Q: What does GGA-PBE give for 4H-silicon carbide (initially P63mc)?
A: The energy relative to the P3m1 phase is -0.25 meV per atom.